rev-vdW-DF2 run on CHOH adsorbed on Al-terminated D023-ZrAl3(110) finished: shortest adsorbate-to-substrate C–Al bond distance = 2.03 Å, intra-adsorbate C–H bond length = 1.10 Å, intra-adsorbate C–O bond length = 1.43 Å, intra-adsorbate O–H bond length = 0.98 Å
rev-vdW-DF2 run on CH₃C(O)CHC(CH₂)O adsorbed on the Al-terminated Ni₂Al₃(101̄1) surface finished: shortest adsorbate-to-substrate C–Al bond distance = 2.04 Å, shortest adsorbate-to-substrate O–Al bond distance = 1.86 Å, maximum C-C bond length within the adsorbate = 1.52 Å, d_max(C-O) within the adsorbate = 1.51 Å
rev-vdW-DF2 run on C2H5 adsorbed on Al-terminated NiAl(100) finished: shortest adsorbate-to-substrate C–Al bond distance = 2.01 Å, d_max(C-H) within the adsorbate = 1.11 Å, internal C-C bond length of the adsorbate = 1.53 Å
rev-vdW-DF2 run on CH₃/Al₃Sc(111) (Al/Sc termination, acac precoverage 2.5 × 10¹⁴ cm⁻²), 2.03 nm² cell, acac: acetylacetonate finished: shortest adsorbate-to-substrate C–Al bond distance = 2.10 Å, shortest adsorbate-to-substrate C–Sc bond distance = 2.70 Å, d_max(C-H) within the adsorbate = 1.11 Å